## β-Si3N4(0001) with 6.0 OH and 6.0 NH per nm², reaction O-H* + InMe3 → O-InMe2* + CH4 (first ligand exchange), 1.50 nm² cell
HSE06-D3(BJ)//r2SCAN+rVV10 with a ωB97M-V cluster correction results
remark: not checked against measurements
initial-state adsorption energy ΔE_ads (negative if energetically favourable): -0.88 eV
overall reaction energy ΔE (isolated reactants → isolated products): -1.54 eV
energy of reaction with all products still adsorbed, relative to the isolated reactants: -1.77 eV
gaseous product desorption energy: 0.22 eV

## otherwise bare GaSb(110), reaction H2(g) + CH3* → H* + CH4(g) (exchange with a surface group; the molecule's H atom bonds to the surface group's C atom, and the rest of the molecule stays on the surface) at a surface Ga atom, H bonded to a neighbouring Sb, A = 1.58 nm² per cell
ωB97M-V//r2SCAN+rVV10 results
remark: not checked against measurements
binding energy before reaction (negative if bound): -0.12 eV
reaction energy ΔE, separated reactants → separated products: -0.03 eV
E_rxn at the most stable site found (separated products vs. separated reactants): -0.34 eV
E(adsorbed products) − E(separated reactants), before desorption: -0.27 eV
product desorption energy: 0.24 eV

## clean GaAs(110), reaction PH3(g) → PH2* + H* (dissociative adsorption; PH2 goes to the Ga atom and H to the N atom) at two bonded surface atoms (bare Ga and bare N), 1.35 nm² cell
rev-vdW-DF2//r2SCAN+rVV10 results
remark: not checked against measurements
binding energy before reaction (negative if bound): -0.67 eV
E_rxn (product vs. separated reactants): -1.46 eV
reaction energy relative to the separated reactants, product at the best site found: -1.78 eV

## Ge(100)-(2×1), with one SH and one H on each dimer, and every SH on the same side of the row, reaction S-H* + TiCl4 → S-TiCl3* + HCl (first ligand exchange), 1.28 nm² cell
rev-vdW-DF2//r2SCAN+rVV10 results
remark: not checked against measurements
binding energy before reaction (negative if bound): -0.38 eV
reaction energy ΔE, separated reactants → separated products: 0.27 eV
E_rxn at the most stable site found (separated products vs. separated reactants): 0.15 eV
E(adsorbed products) − E(separated reactants), before desorption: 0.29 eV
product desorption energy: -0.03 eV

## α-cristobalite SiO2(101) with 4.9 F per nm², ligand transfer F* + SiBr(CH3)3 → Br* + SiF(CH3)3, which hands Br to a top Si atom (originally bonded to 3 O and 1 F), 1.63 nm² cell
HSE06-D3(BJ)//r2SCAN+rVV10 results
remark: not checked against measurements
initial-state adsorption energy E_ads (negative values indicate binding): -0.50 eV
overall reaction energy, separated reactants to separated products: 0.15 eV
energy of the adsorbed products relative to the separated reactants, before desorption: -0.21 eV
E_des of the gaseous product: 0.36 eV

## NH-terminated TiN(111) with NH at every N site of the next layer, reaction N-H* + SiH(NMe2)3 → N-SiH(NMe2)2* + HNMe2 (first ligand exchange), 0.93 nm² simulation cell
RPBE//r2SCAN+rVV10 results
remark: not checked against measurements
binding energy before reaction (negative if bound): 0.40 eV
reaction energy ΔE, separated reactants → separated products: 0.61 eV
E(adsorbed products) − E(separated reactants), before desorption: 0.88 eV
product desorption energy: -0.27 eV

## otherwise H-covered GaN(0001), strained by +3.0% in its plane, reaction NH3(g) + CH3* → NH2* + CH4(g) (exchange with a surface group; the molecule's H atom bonds to the surface group's C atom, and the rest of the molecule stays on the surface) at a surface Ga atom, H on three top atoms in four, a neighbouring Ga bears H, 1.11 nm² cell
ωB97M-V//r2SCAN+rVV10 results
remark: not checked against measurements
binding energy before reaction (negative if bound): -1.93 eV
reaction energy ΔE, separated reactants → separated products: -0.52 eV
E(adsorbed products) − E(separated reactants), before desorption: -0.67 eV
product desorption energy: 0.15 eV

## Si0.5Ge0.5(100), with OH on each dimer's Si and H on its Ge, on alternate sides of the row, etch step (*GeH)(*Si)2Si(OH) + HF(g) → (*GeH)(*Si)2SiF + H2O(g) (HF replacing OH), at the Si that starts bonded to O at 1.66, Si at 2.35, Si at 2.36 and Ge at 2.47 Å, whose 1.66 Å bond breaks, 1.22 nm² cell
RPBE//r2SCAN+rVV10 results
remark: not checked against measurements; one random arrangement of the alloy
binding energy of the reactant to the surface (negative if bound): -0.34 eV
overall reaction energy (isolated reactants to isolated products): -0.45 eV
reaction energy ΔE_r (free reactants to adsorbed products, desorption excluded): -0.42 eV
desorption energy of the gas-phase product: -0.03 eV

## Si(100)-(2×1):H (one H per dimer atom), reaction Si-H* + MgCp2 → Si-C5H5* + MgH(C5H5) (ligand's swap with surface hydrogen), computational cell spanning 1.18 nm^2
rev-vdW-DF2//r2SCAN+rVV10 results
remark: not checked against measurements
initial-state adsorption energy ΔE_ads (negative if energetically favourable): -0.51 eV
overall reaction energy ΔE (isolated reactants → isolated products): 0.98 eV
energy of reaction with all products still adsorbed, relative to the isolated reactants: 0.74 eV
gaseous product desorption energy: 0.25 eV

## InP(100)-(2×2), ending in P dimers with one H each, etch step *PH + HCl(g) → Cl (on 2 In) + *PH-H (HCl splitting its H-Cl bond), 1.39 nm² cell
rev-vdW-DF2//r2SCAN+rVV10 results
remark: not checked against measurements
initial-state adsorption energy E_ads (negative values indicate binding): -0.36 eV
product energy with respect to the separated reactants: -0.99 eV

## diamond(100)-(2×1) surface whose dimer atoms each carry one F, etch step H(g) → H (on its neighbour C), with the surface's C-C parted (the first reaction of H• near the C-C back bond of (*C)2(*CF)CF), in-plane supercell area: 1.01 nm2
ωB97M-V//r2SCAN+rVV10 with a CCSD(T) cluster correction results
remark: not checked against measurements
initial-state adsorption energy E_ads (negative values indicate binding): 0.00 eV
product energy with respect to the separated reactants: 0.74 eV

## otherwise bare InN(11-20), reaction H2O(g) + H* → OH* + H2(g) (exchange with a surface group; the molecule's H atom bonds to the surface group's H atom, and the rest of the molecule stays on the surface) at a surface In atom, 1.40 nm² simulation cell
rev-vdW-DF2//r2SCAN+rVV10 results
remark: not checked against measurements
binding energy before reaction (negative if bound): -1.37 eV
reaction energy ΔE, separated reactants → separated products: -0.02 eV
E(adsorbed products) − E(separated reactants), before desorption: -0.10 eV
product desorption energy: 0.08 eV